Calculated properties

* first TS of aqueous HO₂⁻-mediated Si-Ge bond oxidation in the SiGe model cluster Si(OH)₃-Ge(GeH₃)₃, 3 further explicit waters, etchant at 1 mol/L, multistep oxidation; at this point: Si-O forms: B3LYP-D4/C-PCM Si–Ge distance to the leaving group 2.393 Å, magnitude of the imaginary wavenumber 125 1/cm, Si-O distance (forming bond) 2.283 Å, attack angle relative to the bond to the leaving group 77 deg
* second intermediate of the Si(OH)₂F–GeH₃ cluster (modelling SiGe) during hydrolytic cleavage of its Si–Ge bond in water, 3 further explicit waters, in pure water, associative path; at this point: with the bond broken and a new group on the center: B3LYP-D4/C-PCM Si–Ge distance to the leaving group 4.483 Å
* first transition structure for solution-phase (water) oxidation of the Si–Ge linkage of Si(GeH₃)(SiH₃)(OH)–GeH₃, a cluster model of SiGe, by H₂O₂, 3 further explicit waters, etchant at 1 mol/L, multistep oxidation; at this point: Si-O forms and H transfer: B3LYP-D4/C-PCM Si–Ge distance to the leaving group 2.504 Å, magnitude of the imaginary wavenumber 430 1/cm, Si-O distance (forming bond) 2.012 Å, attack angle relative to the bond to the leaving group 174 deg
* the third transition state in the aqueous cleavage of the Si-Ge bond of Si(OH)2-Ge on an edge of a ten-atom cage cut from silicon and capped with H, as on a (100) face, with Si elsewhere (a cluster model of SiGe) by HF2⁻, 3 further explicit waters, etchant at 1 mol/L, associative path; at this point: H transfer: B3LYP-D4/C-PCM Si–Ge distance to the leaving group 4.193 Å, magnitude of the imaginary wavenumber 1475 1/cm
* third saddle point along the reaction coordinate for Si–Ge cleavage by OH⁻ in water (SiGe modeled as a SiH₂(GeH₃)-GeH₃ cluster), 1 further explicit water, etchant at 1 mol/L, associative path; at this point: H transfer: B3LYP-D4/C-PCM Si–Ge distance to the leaving group 4.103 Å, magnitude of the imaginary wavenumber 1378 1/cm
* intermediate in the aqueous oxidation of the Si-Ge bond of SiH(GeH3)(OH)-GeH3 (a cluster model of SiGe) by peracetic acid with HF, 3 further explicit waters, etchant at 1 mol/L, its parts already together, multistep oxidation; at this point: adduct: B3LYP-D4/C-PCM Si–Ge distance to the leaving group 2.423 Å
* transition state no. 3 for the aqueous hydrolysis of the Si-Ge bond in the SiGe cluster model Si(GeH₃)(OH)₂-GeH₃ by H2O, 2 further explicit waters, in pure water, associative path; at this point: H transfer: B3LYP-D4/C-PCM Si–Ge distance to the leaving group 4.169 Å, magnitude of the imaginary wavenumber 1343 1/cm
* intermediate in the aqueous oxidation of SiF₃-Ge(GeH₃)₃ (a cluster model of SiGe) by HO₂⁻ at the Si-Ge bond, 3 further explicit waters, etchant at 1 mol/L, multistep oxidation; at this point: adduct: B3LYP-D4/C-PCM Si–Ge distance to the leaving group 2.417 Å, interatomic distance between Si and O in the new bond 1.763 Å, angle between the newly formed bond and the leaving-group bond 84 deg
* TS2 for aqueous Si–Ge hydrolysis of Si(GeH₃)(OH)₂-GeH₃ (SiGe cluster model) by H2O, 3 further explicit waters, in pure water, associative path; at this point: Si-Ge breaks and H transfer: B3LYP-D4/C-PCM Si–Ge distance to the leaving group 3.388 Å, magnitude of the imaginary wavenumber 323 1/cm
* the third transition state in the aqueous cleavage of the Si-Ge bond of Si(OH)-Ge at a corner of a ten-atom cage cut from silicon and capped with H, as on a (111) face, with Si elsewhere (a cluster model of SiGe) by HF, 3 further explicit waters, etchant at 1 mol/L, associative path; at this point: H transfer: B3LYP-D4/C-PCM Si–Ge distance to the leaving group 3.933 Å, magnitude of the imaginary wavenumber 1080 1/cm
* first transition structure for solution-phase (water) oxidation of the Si–Ge linkage of Si(OH)₃–Ge(GeH₃)₃, a cluster model of SiGe, by H₂O₂, 3 further explicit waters, etchant at 1 mol/L, multistep oxidation; at this point: Si-O forms and H transfer: B3LYP-D4/C-PCM Si–Ge distance to the leaving group 2.411 Å, magnitude of the imaginary wavenumber 536 1/cm, Si-O distance (forming bond) 1.993 Å, attack angle relative to the bond to the leaving group 84 deg
* the second transition state in the aqueous oxidation of the Si-Ge bond of SiH(GeH3)(OH)-GeH3 (a cluster model of SiGe) by H2O2 with HF, 3 further explicit waters, etchant at 1 mol/L, its parts already together, multistep oxidation; at this point: Ge-O forms, Si-Ge breaks, O-O breaks and 3 H transfers: B3LYP-D4/C-PCM Si–Ge distance to the leaving group 2.531 Å, magnitude of the imaginary wavenumber 457 1/cm